Computed values

Q: What does r2SCAN give for ThZr2F12 (C2/m)?
A: The E_form is -4.18 eV per atom.

Task: estimate the r2SCAN result for Cu12GaGe3 (P4/mmm).
Answer: E_form 0.00 eV per atom